1T'''-MoS2 by r2SCAN meta-GGA => r2SCAN electronic dielectric constant 18.60 [expt.: MoS2 (2H, P63/mmc): electronic permittivity 6.25 (single crystal, along c, 298 K, infrared reflectance)]